First-principles data

crystal & space group & system & theory & result \\
\hline
RbTlI2 & P4/mmm, tetragonal & - & r²SCAN+rVV10 & cell volume per atom 39 Å^3/atom \\
Zr2HgC & P63/mmc & - & DFT-PBEsol & total magnetic moment per atom 0.0 μB/atom \\
KHTeO3 & P1, triclinic & - & r²SCAN+rVV10 & E_form -1.4 eV/atom \\
SnS & P63mc, hexagonal & gap: own, wavelength: 589, thickness: 500 & r²SCAN+rVV10 & 589 nm birefringence 0.354 \\
Li2PdPt & Imm2, orthorhombic & - & DFT-r2SCAN & total magnetic moment per atom 0.0 μB/atom \\
AuScO2 & R-3m, rhombohedral & - & G0W0 from r²SCAN (with r²SCAN's spin-orbit coupling added) & smallest direct bandgap in single-shot GW (G₀W₀) with spin–orbit effects 3.17 eV; lowest direct bandgap relative to the fundamental bandgap (one-shot GW with spin-orbit interaction) 0.00 eV \\
Ba5As4 & Cmce & - & r²SCAN+rVV10 & cell volume per atom 34 Å^3/atom \\
LiMgPt2 & Fm-3m, cubic & - & DFT-PBEsol & E_form -0.6 eV/atom \\